formula; symmetry; case; functional; Cs vacancy migration barrier along the lowest-energy path (machine-learning potential) [eV]
Cs₃SiTe₃; C2/m, no. 12; ion: Cs, by: vacancy, directions: 1; a learned potential (on structures that it relaxed and DFT didn't); 0.27